At the RPBE+D4 level, diffusion of the Sc self-interstitial along the coincidence interface of Al3Sc(111) with two sheets of graphene (matched at 3:16 surface cells, rotated by 30°, graphene strained by 1.8% and 1.8%) (remark: the same calculation in r2SCAN missed its lab check; an idealized interface; the defect's lowest form includes an antisite, and might come apart; a path might leave an antisite behind) shows a lowest-direction migration energy relative to bulk of -0.12 eV and a migration barrier in the easiest direction minus the bulk's, plus the segregation energy of -3.89 eV.

At the RPBE on r2SCAN+rVV10 geometries level, a single V adatom on suspended graphene containing a triple vacancy (remark: the same calculation in r2SCAN+rVV10 missed its lab check) shows a maximum binding energy over all sites, relative to the free atom (positive = bound) of 6.68 eV and an energy at the most stable site relative to an adatom on the pristine sheet of -6.03 eV.

At the LAK with a full core hole on r2SCAN geometries level, an O atom (neighbours In at 2.08 Å (which has 5 O), In at 2.14 Å (6 O), In at 2.25 Å (6 O)) in amorphous In-Ga-Zn oxide (In:Ga:Zn = 10:1:1) (defect-free, quenched sample 4, 1 eV broadening, energy scale calibrated to ZnO's measured peak) (remark: not checked against measurements; a learned potential made the glass) shows an O K-edge absorption cross section at the 1st of 2 peaks of 0.86 Mb and an absolute height of the 2nd of 2 peaks in the oxygen K-edge absorption spectrum of 0.76 Mb.

At the PBE0-D3(BJ) level, gaseous GaMe2(OEt) shows a dipole moment of 1.54 D, an ε_HOMO of -7.44 eV, a calculated E_gap (HOMO-LUMO) of 7.03 eV, a zero-point vibrational energy of 371.9 kJ/mol, a standard absolute molar entropy, 298 K of 422 J/(mol K) and a harmonic IR peak position of the most intense band of 1149 cm-1.

At the r2SCAN level, an O atom (bonded to 1 In and 2 Ga; to 2 In and 2 Ga without the defect; 2.77 Å from the defect) at an O vacancy holding two H (charge +2; as one H on metal and a hydroxyl; the missing O was bonded to 1 In and 2 Ga; nearest metals In at 1.8 Å, Ga at 1.8 Å, Ga at 2.7 Å, Ga at 2.9 Å and Ga at 3.5 Å) in amorphous indium gallium oxide with an atomic In:Ga ratio of 3:1 (remark: not checked against measurements; a learned potential made the glass; without the cell's charged background, about 0.2 eV higher per unit of positive charge; with the core hole its sign may differ) shows an O 1s binding energy shift in the initial-state approximation, relative to the O mean in the pristine film of 0.51 eV and an initial-state chemical shift of the O 1s XPS binding energy from the same atom's defect-free value of 0.05 eV.

According to ωB97M-V/SMD//B3LYP-D4, the formation of SiF3(OH) and Ge(OH)4 from H2O and SiF3(OGe(OH)3) in an aqueous medium (undissociated molecules at 1 mol/L in pure water, no explicit solvent) (remark: checked against only a few measurements) has a ΔG at 25 °C of -3.4 kJ/mol and a reaction energy (electronic, no ZPE or thermal corrections) of 14.2 kJ/mol.

According to HSE06 (partly with r2SCAN force constants) + T-matrix and Boltzmann transport, Li on the Al site in sapphire (aluminium oxide) (charge -2, no free-carrier scattering, 1e20 defects/cm³) (remark: the same calculation in r2SCAN missed its lab check on dopants that give free carriers) has an average mass-only phonon-defect scattering rate at 2 THz of 0.038 ns⁻¹, an average mass-only phonon-defect scattering rate at 3 THz of 0.19 ns⁻¹, an average mass-only phonon-defect scattering rate at 4 THz of 0.62 ns⁻¹, an average mass-only phonon-defect scattering rate at 6 THz of 3.4 ns⁻¹, an average mass-only phonon-defect scattering rate at 8 THz of 15 ns⁻¹ and an average mass-only phonon-defect scattering rate at 12 THz of 23 ns⁻¹.

According to ωB97M-V//ωB97X-D3(BJ), the GeClI2 + Cl⁺ dissociation channel of isolated GeCl2I2⁺ (remark: not checked against measurements) has a 0 K dissociation energy of 6.98 eV.

At the r2SCAN level, monoclinic (P21/c) HfO2 with Sc on 6.25% of the cation sites and Nb on 6.25% of the cation sites (stress-free, one quasi-random Hf28Sc2Nb2O64 cell) (remark: not checked against measurements) shows a one third of the trace of the optical dielectric tensor of 4.67.

At the rev-vdW-DF2 level, Al-terminated Al3Ta(110) with one Ta atom 4.0 Å below the surface replaced by Br (Br relaxes off the site) (remark: this method missed its lab check on pure metals) shows a substitution energy of Br for Ta (Br referenced to gas-phase HBr minus ½ H2, Ta to solid Ta) of 3.05 eV.

According to ωB97M-V//ωB97X-D3(BJ), the gas-phase dissociation C5Me5H⁺ → C5Me5 + H⁺ (parent molecule: pentamethylcyclopentadiene) (remark: not checked against measurements) has a 0 K dissociation energy of 9.73 eV.

According to DLPNO-CCSD(T)/CBS//B3LYP-D4 plus ωB97M-V/SMD solvation, Si-H scission by NH3 (aq., Si(SiH3)3-H cluster for Si) (3 further explicit waters, etchant at 1 mol/L, an alternative to the lowest path found, direct path with no adduct) (remark: this method missed its lab check) has an activation free energy at 25 °C (largest rise from the reactants or any earlier minimum) of 178.3 kJ/mol.

At the RPBE//rev-vdW-DF2 level, *AlClF → *AlF + *Cl on Al3Ti(110) (Al-terminated) (remark: this method puts whole depositions too far uphill) shows a reaction energy with each species adsorbed separately of 0.41 eV.

At the r2SCAN level, hydrogen interstitial (H_i) in a-In-Ga-Zn-O with In:Ga:Zn = 1:3:6 (charge -1, with H bonded to Zn at 1.64 Å, Zn at 1.70 Å, and 2.42 Å from the nearest O) (remark: a learned potential made the glass; this method's wavenumbers just missed their lab check) shows a highest harmonic vibrational frequency of H of 1459 cm-1 and a Bader charge on H of -0.41 e.

According to transition-state theory on HSE06-D3(BJ)//r2SCAN+rVV10, ZrCl4 adsorbed on a-Si3N4 with 4.3 NH2/nm² and 4.3 NH/nm² (1.16 nm² cell, gas at 10 Pa) (remark: not checked against measurements; one patch of a glass that a learned potential made; the slab has a lower form) has a log10 of the equilibrium fractional coverage by the intact molecule at 250 °C, ignoring reactions of 0.0.

According to r2SCAN-D4/SMD//B3LYP-D4, the Si-Cl cleavage reaction between the OH⁻ anion and halogen-etched silicon in aqueous media (cluster model: SiH2(SiH3)-Cl) (3 further explicit waters, etchant at 1 mol/L, direct path with no adduct) (remark: this method missed its lab check) has a relative Gibbs energy of the pre-reactive complex (25 °C, separated reactants as zero) of 28.3 kJ/mol and a product-complex free energy at 25 °C, referenced to the free reactants of -86.1 kJ/mol.